single Mo atom on free-standing monolayer 1H-TaS2 with a single Ta vacancy, where it lands; rev-vdW-DF2; net Bader charge of Mo: 1.10 e; Hirshfeld magnetic moment of Mo: 0.00 μB; total magnetic moment: 0 μB; minimum Mo–S separation: 2.46 Å; minimum Mo–Ta separation: 3.23 Å
initially bare TiN(100) with 8.4 N per nm² removed and 3 F put in place of each, 0.71 nm² cell; r2SCAN+rVV10 (remark: a rebuilt layer, which a real surface needn't reach; from a provisional projection); ⟨ICOHP⟩ of intact Ti–N back bonds, before modification, surface Ti sites taking up 1 added F: -3.11 eV; avg. ICOHP (Ti–N back bonds, intact), after modification, surface Ti bound to 1 added F: -3.40 eV
sapphire (alumina), Rh on the Al site (Rh_Al), net spin 2 μB at charge -2 and 1 μB at charge -3; r²SCAN (remark: one charge is never the lowest (negative U); this method missed its lab check); (2−/3−) triple acceptor level above the valence band: 7.15 eV; (2−/3−) triple acceptor level below the conduction band: 0.00 eV
polar Pca2₁ phase of ZrO2 with 3.12 cat.% Ca and compensating vacancies on 1.56% of O sites, clamped to the polar phase's (001) plane at -2% biaxial strain, in its own lowest orientation, one quasi-random Zr31CaO63 cell; HSE06 on r2SCAN+rVV10 geometries (remark: not checked against measurements); HOMO energy relative to the polar Pca2_1 film, anion-aligned: -0.05 eV; conduction-band-minimum shift from the polar Pca21 film's value, anion-aligned: -0.05 eV
WI3 adsorbed on Si-terminated tetragonal WSi2(112); rev-vdW-DF2 (remark: this method missed its lab check); energy of adsorption (negative = exothermic): -6.09 eV; formation energy referenced to solid W and gas-phase HI and H2: -4.20 eV
gaseous GeCl3(O2CH), name: trichloro(formato)germane; ωB97M-V//ωB97X-D3(BJ); cation energy change on optimisation from the neutral molecule's geometry: -0.84 eV; energy change of the anion on relaxation from the neutral geometry: -1.58 eV
polar tetragonal (P4mm) BaTiO3(001) slab between the (001) faces of two short-circuited gold electrodes, 16 cation planes thick, ending in TiO2 below and BaO above, fcc Au strained to fit the film, abrupt single-domain model, polarized toward the top interface, reached by spontaneous reversal from the opposite polarity; r2SCAN+rVV10 (remark: not checked against measurements); out-of-plane strain at the film center relative to bulk with the same in-plane lattice parameters: -0.1 %; bulk-averaged out-of-plane polar cation–anion offset Δz_bulk: 0.14 Å
reaction Al(MeCp)* → Al* + (MeCp)* on Al/Sc-terminated Al3Sc(111); harmonic transition-state theory on rev-vdW-DF2 (remark: this method missed its lab check on barriers; DFT didn't follow the whole path); log10(kf/s⁻¹) at 200 °C: 8.1; log10(kf/s⁻¹) at 300 °C: 8.7; log10(kf/s⁻¹) at 400 °C: 9.2; log10 of the reverse rate constant in s⁻¹ at 300 °C, per site at unit coverages: 5.4; common logarithm of the reaction probability per molecule striking the surface from the gas at 300 °C: 0.0
CHNH2(a) → CNH2(a) + H(a) on the Si-terminated (10-12) face of NbSi2; r2SCAN+rVV10//rev-vdW-DF2 (remark: not checked against measurements; the surface itself rearranges); surface reaction energy ΔE, each adsorbate in its own cell: -0.05 eV
TiSi2(001) (C54, bare) vs. SiO2 (amorphous, 4.1 OH/nm²), initial uptake of tricarbonyl(trimethylenemethane)ruthenium after the inhibitor 3-hexyne (100 Pa; a layer with a one-molecule gap in each cell wherever it stays), precursor at 10 Pa; transition-state theory on rev-vdW-DF2//r2SCAN+rVV10 (no better than guessing on published processes) (remark: this method missed its lab check on sticking probabilities; first steps on ideal surfaces, not a film's selectivity; one patch of a glass that a learned potential made; the limits are for a further step that takes 1 s or no time; the reference surface relaxed to a lower form; the slab has a lower form; this approach missed its lab check on selectivity; uptake on TiSi2(001) is rough); lower bound on log10 of the TiSi2(001):SiO2 uptake-rate ratio at 150 °C: 4.6; lower bound on log10 of the TiSi2(001):SiO2 uptake-rate ratio at 250 °C: 0.9; lower bound on log10 of the TiSi2(001):SiO2 uptake-rate ratio at 350 °C: -1.4; upper limit of the common logarithm of the ratio of the uptake rate on the (001) surface of TiSi2 to that on SiO2 at 150 °C: 8.7; upper limit of the common logarithm of the ratio of the uptake rate on the (001) surface of TiSi2 to that on SiO2 at 250 °C: 10.3; upper limit of the common logarithm of the ratio of the uptake rate on the (001) surface of TiSi2 to that on SiO2 at 350 °C: 11.6
aqueous [PbCl3]⁻, trigonal pyramidal, singlet; ωB97M-V/SMD//B3LYP-D4 with no outer waters; partial charge on Pb from IAO population analysis: 0.97 e; mean q_IAO per Cl ligand: -0.66 e
delta-ZnCl2 (100), reaction Zn* + 2 Cl* + CH3OH(g) → Zn vacancy + ZnCl(OCH3)(g) + HCl(g) at a top Zn atom (originally bonded to 4 Cl), 1.82 nm² cell; HSE06-D3(BJ)//r2SCAN+rVV10 (remark: r2SCAN+rVV10 missed its lab check on which materials etch); overall reaction energy, normalized per atom removed: 3.72 eV